monoclinic CuMnSi (space group Cm) was studied in DFT (PBEsol) (remark: doubtful), where its mean distance from the Cu site to its 8 nearest neighbours equals 2.488 Å.